## trigonal GeReSe₄ (No. 156), at 0.5 GPa
GGA-PBE results
net magnetization: 0.12 μB/atom

## orthorhombic intermetallic FePd₂Pt (No. 47), -0.8% uniaxial strain along [010]
GGA-PBEsol results
net magnetization: 0.99 μB/atom

## Ba2CeCrS6 (P4/mmm)
r2SCAN+rVV10 results
net magnetization: 0.32 μB/atom

## hexagonal CoPtSSe (No. 187)
r²SCAN results
remark: not the ground state
net magnetization: 0.38 μB/atom

## Hf3VO8 (C2/m), +3% uniaxial strain along [010], other dimensions held
GGA-PBEsol results
net magnetization: 0.08 μB/atom

## rhombohedral chromium vanadium oxide CrVO₃ (No. 161), +3% shear strain between [1-100] and [11-20]
GGA-PBE results
net magnetization: 0.20 μB/atom

## L12 Ni3Fe (Pm-3m), -1% biaxial strain in the (001) plane
rev-vdW-DF2 results
net magnetization: 1.16 μB/atom
experimental value: unstrained Fe0.25Ni0.75 (Pm-3m): saturation moment per atom = 1.22 μB (single crystal, 300 K, atomically ordered, volume magnetization)

## monoclinic intermetallic MnFe₂Ni₃ (No. 12)
r²SCAN results
net magnetization: 1.83 μB/atom

## orthorhombic cesium cobalt manganese fluoride CsCoMnF₆ (No. 74)
r²SCAN results
net magnetization: 0.78 μB/atom

## orthorhombic cesium manganese tin telluride Cs₂MnSnTe₄ (No. 70), +2.4% uniaxial strain along [010]
GGA-PBE results
net magnetization: 0.62 μB/atom

## tetragonal chromium titanium nitride CrTiN₂ (No. 123), -3% uniaxial strain along [001], other dimensions held
GGA-PBE results
net magnetization: 0.60 μB/atom

## cubic intermetallic MgTiAgTl (No. 216), on the lattice of MgHfAgTl
GGA-PBE results
net magnetization: 0.00 μB/atom

## orthorhombic indium chromium oxide InCrO₃ (No. 33), +2.4% biaxial strain in the (100) plane
HSE03 results
net magnetization: 0.60 μB/atom

## rhombohedral manganese zirconium oxide MnZrO₃ (No. 161)
HSE results
net magnetization: 0.00 μB/atom

## orthorhombic copper chromium manganese oxide CuCrMnO₄ (No. 74)
r²SCAN results
net magnetization: 0.86 μB/atom

## ZrNbCrN3 (Imm2), -2.25% biaxial strain in the (001) plane
GGA-PBEsol results
net magnetization: 0.34 μB/atom

## CaCu5-type YNi₅, +1% biaxial strain in the (0001) plane
GGA-PBEsol results
net magnetization: 0.23 μB/atom

## monoclinic H₂InCrO₄ (No. 6)
GGA-PBE results
net magnetization: 0.38 μB/atom

## KCrSn3O8 (Cm)
PBE+U results
net magnetization: 0.23 μB/atom

## BaEuSi4As4 (P42mc)
PBE+U results
net magnetization: 0.00 μB/atom

## monoclinic KCoAs₃O₉ (No. 9)
r²SCAN results
net magnetization: 0.21 μB/atom

## cubic magnesium manganese sulfide MgMn₂S₄ (No. 227)
LDA (VWN) results
net magnetization: 0.57 μB/atom

## tetragonal intermetallic Ti₂Rh₅Cu₂Al₅ (No. 99)
rev-vdW-DF2 results
net magnetization: 0.01 μB/atom

## orthorhombic sodium nickel oxide Na₅NiO₄ (No. 31)
PBE+U results
net magnetization: 0.00 μB/atom